HfV2O6 [C2/m] | hybrid DFT (HSE06) | theoretical min. direct gap: 2.81 eV
Rb2Ba2Mn3TeO12 [P-3m1] | r2SCAN+U | ΔH_f: -2.1 eV/atom